First-principles data

Formula  Space group  Theory  Remark  Formation energy from the elements [eV/atom]
monoclinic Fe3Ni2  C2/m  r2SCAN+rVV10  doubtful: it includes the strain energy of another functional's geometry  -0.03
ZrSnSe4  P2/m  PET-OMAD-S (machine-learned potential)  doubtful: it includes the strain energy of another functional's geometry  -0.79